Computed values

| compound | symmetry | system | method | remark | ΔE_f [eV] |
|---|---|---|---|---|---|
| KTl | Cmce | neutral K vacancy (next to 4 K and 6 Tl), 24-atom cell, Tl-rich | TM | doubtful: it includes the strain energy of another functional's geometry | 0.94 |
| TaNb2Mo2Si10 | Fmmm | neutral Si vacancy (next to 2 Mo, 5 Si and 3 Ta), 45-atom cell, from the pure elements | HSE06 | doubtful: it includes the strain energy of another functional's geometry | 3.48 |
| tetragonal Ba3Ti2O6 | I4/mmm | neutral Ba vacancy defect (9-fold site), 44-atom supercell, elemental reference states | GAM | doubtful: it includes the strain energy of another functional's geometry | 0.61 |
| BaPtTe | P63/mmc | neutral Ba vacancy, 24-atom cell, from the pure elements | PBEsol | doubtful | 3.63 |